Within r2SCAN meta-GGA, Sc3Ru3GaGe2 (P-62m) is found to have an interband ε2 (0.5 eV) of 5.3, an interband ε2 (0.75 eV) of 17, an interband ε2 (1 eV) of 26, an interband ε2 (1.25 eV) of 26, an interband ε2 (1.5 eV) of 25 and an interband ε2 (2 eV) of 20.
SrMo2O11Se2 (P-1) was studied in r²SCAN+rVV10, where its field gradient Vzz (Sr) equals 6.37 ×10²¹ V/m², its field gradient's asymmetry (Sr) equals 0.80, its quadrupole coupling size (Sr) equals 47.0 MHz and its highest NQR line (Sr) equals 7.41 MHz.
InAlN2 (I-42d) was studied in r2SCAN meta-GGA, where its bulk modulus equals 173 GPa.
Within r²SCAN+rVV10, TmTlTe2 (R-3m) (remark: 4f levels left out) is found to have a gap slope with pressure of -140 meV/GPa, a calculated gap slope with log volume of 5.25 eV, a calculated least direct gap slope with log volume of 3.90 eV and a hydrostatic bulk modulus of 37.5 GPa.
Within r²SCAN+U, MnKCs2F6 (I4/mmm) is found to have an elastic constant (C11) of 63.6 GPa, an elastic constant (C12) of 34.3 GPa, an elastic constant (C13) of 20.6 GPa, an elastic constant (C33) of 74.2 GPa, an elastic constant (C44) of 15.5 GPa and an elastic constant (C66) of 22.8 GPa.
Al4Ru5Sc (P4/mmm) was studied in r2SCAN meta-GGA, where its shear modulus equals 89.8 GPa, its Young's modulus equals 234 GPa, its Poisson ratio equals 0.31, its density equals 7.88 g/cm³, its hydrostatic bulk modulus equals 201 GPa and its universal anisotropy index equals 0.05.
Within r²SCAN+U, CuMn2V3P6O24 (P1) is found to have a field gradient Vzz (Cu) of 25.8 ×10²¹ V/m², a field gradient's asymmetry (Cu) of 0.41, a quadrupole coupling size (Cu) of 137 MHz and a highest NQR line (Cu) of 70.5 MHz.
Measurements on InSe (rhombohedral, R3m) find a density of 5.59 g/cm³. Within r²SCAN+rVV10, monoclinic InSe (C2/m) is found to have an energy above hull of 14 meV/atom, a cohesive energy of 3.31 eV/atom and a density of 6.04 g/cm³.
Tl5Br2F3 (C2/m) was studied in r²SCAN+rVV10, where its electron mass (at 16° from the normal to the ab plane) equals 0.55 m_e, its electron mass (along b) equals 0.75 m_e and its electron mass (at 16° from a) equals 0.87 m_e.
AuNiSc2 (P4/mmm) was studied in r2SCAN meta-GGA, where its wavelength (dip in reflectance) equals 560 nm and its reflectance (dip in reflectance) equals 32 %.
Within r2SCAN meta-GGA, ZrFeCoP2 (I-4m2) is found to have a log moment slope with log volume of 2.53 and a hydrostatic bulk modulus of 190 GPa.
Within r2SCAN meta-GGA, BaCaSn3 (P42/mmc) is found to have an electrons per atom (filled shells, Ba 5p) of 6.0, a band centre from the Fermi level (filled shells, Ba 5p) of -14.04 eV, an electrons per atom (filled shells, Sn 5s) of 1.6, a band centre from the Fermi level (filled shells, Sn 5s) of -7.04 eV, an electrons per atom (filled shells, Sn 5p) of 3.2 and a band centre from the Fermi level (filled shells, Sn 5p) of -2.04 eV.
MnTa4Si3 (I4/mcm) was studied in r2SCAN meta-GGA (remark: metallic, and in good metals electrons carry most of the heat), where its bulk over shear modulus equals 1.85, its longitudinal sound speed equals 5.43 km/s, its transverse sound speed equals 3.04 km/s, its mean sound speed equals 3.39 km/s, its Debye temperature equals 408 K and its minimum lattice thermal conductivity equals 1.0 W/(m K).
Within r²SCAN+rVV10 shifted to the HSE06 gap, K3I2Br (P-3m1) is found to have a refractive index at long wavelengths of 1.69, an electronic permittivity of 2.87, a refractive index at 589 nm of 1.73, a birefringence at long wavelengths of 0.002, a birefringence at 589 nm of 0.003 and a Abbe number of 30.
Within r2SCAN meta-GGA, Pd3ScGe2 (C2/m) is found to have a plasma frequency of 2.72 eV, a rms Fermi velocity of 2.98 ×10⁵ m/s, a resistivity times mean free path of 22.9 ×10⁻¹⁶ Ω m², a lowest plasma frequency of 2.08 eV, a highest plasma frequency of 3.30 eV and a resistivity times mean free path along best axis of 16.2 ×10⁻¹⁶ Ω m².
Within r2SCAN meta-GGA, Co5Fe3 (R-3m) is found to have a colour CIELAB (L*) of 77, a colour CIELAB (a*) of 3, a colour CIELAB (b*) of 1 and a colour CIELAB (C*) of 3.
CuUAs2 (P4/nmm) was studied in r2SCAN meta-GGA, where its mean Bader basin volume (U) equals 20.3 Å³, its mean Bader basin volume (Cu) equals 12.7 Å³ and its mean Bader basin volume (As) equals 21.4 Å³.
InPd15Sc4 (P4/mmm) was studied in r2SCAN meta-GGA, where its states at the Fermi level equals 0.62 per eV per atom.
Ir2MoV (P4/mmm) was studied in r2SCAN meta-GGA, where its volume equals 14.2 Å³/atom.
ZnIr3Ca2 (R-3m) was studied in r2SCAN meta-GGA, where its states at Fermi level with spin-orbit coupling equals 0.61 per eV per atom and its cohesive energy with spin-orbit coupling equals 4.64 eV/atom.
Mg5CaSr2 (I4/mmm) was studied in r2SCAN meta-GGA, where its mean Bader basin volume (Sr) equals 24.9 Å³, its mean Bader basin volume (Ca) equals 17.9 Å³ and its mean Bader basin volume (Mg) equals 36.8 Å³.
NiLa2SiN (P2_1/m) was studied in r2SCAN meta-GGA, where its mean Bader charge (La) equals 1.60 e, its mean Bader charge (Ni) equals -0.47 e, its mean Bader charge (Si) equals -1.07 e and its mean Bader charge (N) equals -1.66 e.
Within r2SCAN meta-GGA, Sr8Ca (I4/mmm) is found to have a hydrostatic bulk modulus of 11.5 GPa.
Within r2SCAN meta-GGA, ZnRh14Ni (Amm2) is found to have a net moment of 0.00 μB/atom.